With HSE06, we obtain for cubic radium uranium zirconium oxide (Ra2UZrO6) (space group Fm-3m) a sizes of the largest moments within atomic spheres (U) of 1.66 μB. With r2SCAN+U+rVV10 shifted to the HSE06 gap, we obtain for trigonal potassium lead manganese chloride (K3PbMn2Cl9) (space group P-3m1) a refractive index at long wavelengths of 1.77, an electronic permittivity of 3.14, a refractive index at 589 nm of 1.81, a birefringence at long wavelengths of 0.036, a birefringence at 589 nm of 0.041 and a Abbe number of 26. Calculations on monoclinic Sr2SnGeN (space group P2_1/m) with r2SCAN+rVV10 (remark: metallic, and in good metals electrons carry most of the heat) yield a bulk over shear modulus of 1.58, a longitudinal sound speed of 4.26 km/s, a transverse sound speed of 2.50 km/s, a mean sound speed of 2.77 km/s, a Debye temperature of 282 K and a minimum lattice thermal conductivity of 0.60 W/(m K). Calculations on trigonal lithium gallium protactinium bromide (LiGaPaBr6) (space group P-31c) with r2SCAN+rVV10 yield a nearest neighbours (Li–Br) of 2.74 Å, a nearest neighbours (Pa–Br) of 2.81 Å and a nearest neighbours (Ga–Br) of 3.06 Å. With r2SCAN+rVV10 shifted to the HSE06 gap, we obtain for monoclinic C14H12N2O6 (space group P2_1/c) an onset of direct absorption at 1 per μm of 3.54 eV, a calculated onset above band gap of 0.04 eV, an onset of direct absorption at 10 per μm of 3.55 eV, a direct absorption at 589 nm of 0.00 per μm and an efficiency of an ideal solar cell 0.5 μm thick by direct absorption of 1.1 %. Calculations on monoclinic Ag2HgSnTeS3 (space group Cm) with r2SCAN+rVV10 yield a distance to the next valence band of 0.23 eV. Calculations on tetragonal cesium actinium molybdenum oxide (CsAcMo2O7) (space group P4/mmm) with r2SCAN+U yield a sizes of spin moments (with spin-orbit coupling, Mo) of 0.41 μB. Calculations on C4H3Br3N2 (space group P-1) with r2SCAN+rVV10 yield an electron mass (at 17° from the normal to the ab plane) of 0.64 m_e, an electron mass (at 12° from a) of 3.0 m_e and an electron mass (at 12° from b) of 16 m_e. With r2SCAN, we obtain for monoclinic rhenium germanide (ReGe2) (space group C2/m) an interband ε2 (0.5 eV) of 28, an interband ε2 (0.75 eV) of 21, an interband ε2 (1 eV) of 16, an interband ε2 (1.25 eV) of 14, an interband ε2 (1.5 eV) of 13 and an interband ε2 (2 eV) of 12. Calculations on orthorhombic palladium zinc silicide (Pd2ZnSi) (space group Cmcm) with r2SCAN yield a unscreened plasma energy of free electrons of 4.84 eV, a least unscreened plasma energy over polarisations of 4.31 eV, a lowest plasmon of 15.54 eV, a plasmonic quality −ε1/ε2 at 633 nm of 0.09, a sunlight absorbed by an opaque piece of 39 % and a daylight through a 10 nm film of 24 %. Calculations on triclinic TiTaSbO6 (space group P-1) with r2SCAN yield an elastic constant (C24) of 32.7 GPa, an elastic constant (C25) of 1.4 GPa, an elastic constant (C26) of -4.8 GPa, an elastic constant (C34) of 33.0 GPa, an elastic constant (C35) of -1.0 GPa and an elastic constant (C36) of -4.5 GPa. With r2SCAN, we obtain for tetragonal intermetallic Fe2Rh3Pd (space group P4/mmm) a states at the Fermi level of 0.45 per eV per atom. With r2SCAN, we obtain for monoclinic yttrium indium sulfide (YIn3S6) (space group P2_1/m) a mean Bader charge (Y) of 2.03 e, a mean Bader charge (In) of 1.45 e and a mean Bader charge (S) of -1.06 e. With r2SCAN, we obtain for rhombohedral MgPt(BO3)2 (space group R-3) an elastic constant (C15) of 10.6 GPa. Calculations on triclinic C12H4N2S2 (space group P-1) with r2SCAN+rVV10 yield a nearest neighbours (C–H) of 1.08 Å, a nearest neighbours (C–N) of 1.16 Å, a nearest neighbours (C–C) of 1.37 Å and a nearest neighbours (C–S) of 1.69 Å. With r2SCAN+rVV10, we obtain for C12H10Br2N2Zn (space group P-1) an elastic constant (C24) of 0.7 GPa, an elastic constant (C25) of -1.0 GPa, an elastic constant (C26) of 0.0 GPa, an elastic constant (C34) of 1.0 GPa, an elastic constant (C35) of -1.6 GPa and an elastic constant (C36) of -1.5 GPa.